HSE06 predicts that an As dangling bond (backed by three Ga) with added H near the interface of HfO2 on GaAs(110) (1.1 Å into the GaAs from interface 2, the lower (110) face of GaAs against HfO2) (remark: one site in one model; the passivant doesn't stay bonded at the defect; the defect moves or rebonds away from this site; its depth differs with its charge; this method missed its lab check) has an isotropic hyperfine coupling constant A_iso of the 75As nucleus with the most spin density, charge state -1 of 190.1 MHz.